First-principles data

At the r²SCAN level, PdNbZr (space group P4/nmm) shows an ε″ (interband, 0.5 eV) of 76, an ε″ (interband, 0.75 eV) of 53, an ε″ (interband, 1 eV) of 47, an ε″ (interband, 1.25 eV) of 32, an ε″ (interband, 1.5 eV) of 27 and an ε″ (interband, 2 eV) of 24.
At the r²SCAN level, CuRhNiSb (space group F-43m) shows an ε″ (interband, 3 eV) of 11 and an ε″ (interband, 5 eV) of 7.0.
According to r²SCAN, SnAlPd4Ba2 (space group P-3m1) has an ε″ (interband, 0.5 eV) of 40, an ε″ (interband, 0.75 eV) of 14, an ε″ (interband, 1 eV) of 11, an ε″ (interband, 1.25 eV) of 10, an ε″ (interband, 1.5 eV) of 7.6 and an ε″ (interband, 2 eV) of 7.1.
According to r²SCAN, Cd3Tb (space group P63/mmc) has an ε″ (interband, 3 eV) of 9.7 and an ε″ (interband, 5 eV) of 6.8.
According to r²SCAN, ZnRh5Ca2As2 (space group P4/mbm) has an ε″ (interband, 3 eV) of 10 and an ε″ (interband, 5 eV) of 6.9.
At the r²SCAN level, AuPtLaCa (space group Amm2) shows an ε″ (interband, 3 eV) of 13 and an ε″ (interband, 5 eV) of 6.8.
According to r2SCAN+rVV10, SrPtSb (space group P63/mmc) has an ε″ (interband, 3 eV) of 5.6 and an ε″ (interband, 5 eV) of 6.1.
According to r²SCAN, Au3AgPd2 (space group P4/mmm) has an ε″ (interband, 3 eV) of 10 and an ε″ (interband, 5 eV) of 4.9.
According to r2SCAN+rVV10, GeAsTe3 (space group P21/m) has an ε″ (interband, 0.5 eV) of 29, an ε″ (interband, 0.75 eV) of 25, an ε″ (interband, 1 eV) of 18, an ε″ (interband, 1.25 eV) of 19, an ε″ (interband, 1.5 eV) of 22 and an ε″ (interband, 2 eV) of 30.
At the r²SCAN level, IrCoY (space group Imma) shows an ε″ (interband, 0.5 eV) of 51, an ε″ (interband, 0.75 eV) of 47, an ε″ (interband, 1 eV) of 46, an ε″ (interband, 1.25 eV) of 36, an ε″ (interband, 1.5 eV) of 30 and an ε″ (interband, 2 eV) of 24.
At the r²SCAN level, Zn5Pt6Hf (space group Cmmm) shows an ε″ (interband, 3 eV) of 15 and an ε″ (interband, 5 eV) of 8.2.
At the r²SCAN level, Al2NiDy (space group Cmcm) shows an ε″ (interband, 0.5 eV) of 38, an ε″ (interband, 0.75 eV) of 22, an ε″ (interband, 1 eV) of 20, an ε″ (interband, 1.25 eV) of 29, an ε″ (interband, 1.5 eV) of 29 and an ε″ (interband, 2 eV) of 19.
At the r²SCAN level, CaBe13 (space group Fm-3c) shows an ε″ (interband, 0.5 eV) of 28, an ε″ (interband, 0.75 eV) of 22, an ε″ (interband, 1 eV) of 23, an ε″ (interband, 1.25 eV) of 32, an ε″ (interband, 1.5 eV) of 33 and an ε″ (interband, 2 eV) of 22.
At the r²SCAN level, ZnMnHf2 (space group P4/mmm) shows an ε″ (interband, 3 eV) of 21 and an ε″ (interband, 5 eV) of 11.
At the r2SCAN+rVV10 level, Bi2TlLiCs2 (space group Ibam) shows an ε″ (interband, 0.5 eV) of 0.75, an ε″ (interband, 0.75 eV) of 6.2, an ε″ (interband, 1 eV) of 6.7, an ε″ (interband, 1.25 eV) of 8.6, an ε″ (interband, 1.5 eV) of 16 and an ε″ (interband, 2 eV) of 8.3.
At the r²SCAN level, BaAg5Cd (space group I-4m2) shows an ε″ (interband, 0.5 eV) of 56, an ε″ (interband, 0.75 eV) of 40, an ε″ (interband, 1 eV) of 34, an ε″ (interband, 1.25 eV) of 29, an ε″ (interband, 1.5 eV) of 31 and an ε″ (interband, 2 eV) of 10.